## Pt7PdGeSi7 [Pm, #6], neutral missing Pt atom (site 5 of 7), 32-site supercell
GGA-PBE results
mean density of states in a window of roughly ±0.4 eV centred on E_F: 0.250 states/eV per atom

## GaAlNAs [Pmm2, #25]
GGA-PBE results
remark: doubtful: the average over energy may be far from the value at the Fermi level itself, and can even change the other way
mean density of states in a window of roughly ±0.4 eV centred on E_F: 0.137 states/eV per atom

## ordered Hf0.4Ti0.6N [I4/mmm, #139]
PW91 results
mean density of states in a window of roughly ±0.4 eV centred on E_F: 0.374 states/eV per atom

## NbCrN [P4/nmm], Bi substituting for Nb, 25% Bi
r²SCAN results
mean density of states in a window of roughly ±0.4 eV centred on E_F: 0.469 states/eV per atom

## Nb4N3 [Fmmm, #69]
GGA-PBEsol results
mean density of states in a window of roughly ±0.4 eV centred on E_F: 0.383 states/eV per atom

## TaTi3Si4 [Pmmm, #47]
RPBE results
mean density of states in a window of roughly ±0.4 eV centred on E_F: 0.578 states/eV per atom

## WRuO4 [P-421m, #113]
GGA-PBEsol results
mean density of states in a window of roughly ±0.4 eV centred on E_F: 0.285 states/eV per atom

## WMo2TaN4 [P-6m2], neutral N vacancy (next to 3 Mo and 3 Ta), 32-atom cell
GGA-PBEsol results
mean density of states in a window of roughly ±0.4 eV centred on E_F: 0.387 states/eV per atom

## TaNb14C6N9 [Cm, #8]
r2SCAN+SOC results
mean density of states in a window of roughly ±0.4 eV centred on E_F: 0.430 states/eV per atom

## ThSb2 [Cmme, #67], substitutional Sn on the Sb site (5-fold site), (110)-oriented, in-plane biaxial strain of +1.5%, 1 of 16 sites doped
GGA-PBEsol results
mean density of states in a window of roughly ±0.4 eV centred on E_F: 0.521 states/eV per atom

## AgInSTe [R3m, #160], neutral Ag-on-Te antisite, 28-site supercell
GGA-PBEsol results
mean density of states in a window of roughly ±0.4 eV centred on E_F: 0.325 states/eV per atom

## CoNiCuPd [Pmm2, #25]
r²SCAN results
mean density of states in a window of roughly ±0.4 eV centred on E_F: 0.870 states/eV per atom
DOS spin polarization near E_F: -65.60 %
highest spin magnetic moment among all atomic sites: 2.075 Bohr magnetons
CoNiCu2–CoNiPd2 mixing energy (Pmm2 endmembers as reference): -22.57 meV per atom

## C15 ZrW2
GGA-PBE results
mean density of states in a window of roughly ±0.4 eV centred on E_F: 0.495 states/eV per atom

## TiFe6Ge6 [P6/mmm], Si substituting for Ge (site 1 of 3), 5.56% Si
WC results
mean density of states in a window of roughly ±0.4 eV centred on E_F: 0.843 states/eV per atom
DOS spin polarization near E_F: -15.58 %
total spin moment per cell: 35.53 Bohr magnetons
highest spin magnetic moment among all atomic sites: 1.958 Bohr magnetons

## NbTi3Si4 [Pmmm, #47], neutral missing Si atom (site 2 of 2), 32-site supercell
DFT-LDA results
mean density of states in a window of roughly ±0.4 eV centred on E_F: 0.640 states/eV per atom

## TaVN2 [P-6, #174]
revTPSS results
mean density of states in a window of roughly ±0.4 eV centred on E_F: 0.231 states/eV per atom